Simulation summary

DFT (r2SCAN) run on amorphous GaZnO_x (Ga/Zn = 5/1), Zn atom (bonded to 4 O at 1.98 to 2.02 Å), pristine, quenched model 8 (remark: such values missed their lab check; a learned potential made the glass) finished: quadrupole coupling C_Q of ⁶⁷Zn = 16.9 MHz, field-gradient asymmetry η = 0.81
rev-vdW-DF2//r2SCAN+rVV10 run on Br-substituted m-HfO2(-111), initially bare, with 6.9 O per nm² removed and 2 Br added for each, reaction O(surface) + Br2(g) → 2 Br(surface) + 1/2 O2(g), cell area 1.31 nm² (remark: not checked against measurements; a rebuilt layer, which a real surface needn't reach) finished: mean reaction energy (from zero up to this coverage) = 1.00 eV
TASK run on Al2O3/GaN(0001) with Ga_Al near the interface, 2.8 Å deep in a-Al2O3 on Ga-face GaN (0001), interface 1, 6 O neighbours (remark: one site in one model; shallow levels aren't counted) finished: stable charge across the gap of GaN = 0.00 e
DFT (r2SCAN) run on amorphous In-Ga-Zn-O (In:Ga:Zn = 3:2:1), O atom (bonded to 3 In and 1 Zn; 3.93 Å from the defect) at an O vacancy with one H 2.3 Å away (charge -1; as H on metal; the missing O was bonded to 2 In and 2 Ga; the metals nearest to the vacant site are In at 1.8 Å, Ga at 2.2 Å, In at 2.4 Å, Ga at 2.4 Å and In at 2.8 Å) (remark: not checked against measurements; a learned potential made the glass; metals trap two of the electrons, and in HSE06 such forms are almost never as stable as charge +1; without the cell's charged background, about 0.2 eV higher per unit of positive charge; with the core hole its sign may differ) finished: initial-state O 1s binding-energy shift (relative to its element's mean in the defect-free film) = 0.20 eV, initial-state O 1s binding-energy shift (relative to the same atom without the defect) = 0.00 eV
ωB97M-V/SMD//B3LYP-D4 run on the third transition state in the aqueous cleavage of the Si-N bond of Si(OH)2F-NHSiH3 (a cluster model of silicon nitride) by H2PO4⁻, 3 further explicit waters, etchant at 1 mol/L, associative path; at this point: Si-N breaks finished: Si-N Wiberg bond order (bond to the leaving group) = 0.10, intrinsic atomic orbital charge on the central Si = 1.97 e, intrinsic atomic orbital charge on the leaving N = -1.01 e
spin-polarized r2SCAN+rVV10 on geometries relaxed without spin run on polar Pca2_1 Hf0.5Zr0.5O2(001) slab between the Ti faces of two TiN(111) electrodes shorted together, 8 cation planes thick, ordered alloy, rock-salt TiN strained to fit the film, abrupt single-domain model, polarization counted from cubic fluorite, with Hf in place of all the outermost cations at its top interface (remark: not checked against measurements) finished: energy difference between the polarities (polarized up minus down) = 0.14 J/m²
ωB97M-V//r2SCAN+rVV10 run on PH3 adsorbed on zinc-blende ZnS(110), with one H2S for each top Zn, a third of them split into SH and H, undissociated, 0.82 molecules/nm² (remark: not checked against measurements) finished: adsorption energy (negative if bound) = -0.35 eV
HSE06 ΔSCF on r2SCAN+rVV10 geometries run on α-cristobalite SiO2(101) surface with 4.9 single silanol groups per nm², C atom (in CH5GaN; bonded to 3 H and Ga) of the adsorbed product of the step O-GaMe2* + NH3 → O-GaMe(NH2)* + CH4 (earlier: GaMe3 binds at O-H and loses Me as CH4), adsorption density 0.61 nm⁻² (remark: not checked against measurements; the product may have lower forms) finished: core-level C 1s binding-energy shift (relative to C bonded to 3 H and Ga in gaseous GaMe3) = 0.42 eV